Calculations on Li4NCl (11-20) in No. 166 (slab thickness = 7.2 Å) with DFT-PBEsol yield a calculated Eg^dir of 1.470 eV.
With hybrid DFT (HSE06), we obtain for NaCl-type barium sulfide (110) (slab thickness = 15.7 Å) a calculated Eg^dir of 2.596 eV. As measured, bulk BaS (NaCl structure, Fm-3m) has a smallest direct gap of 3.94 eV (2 K, at X).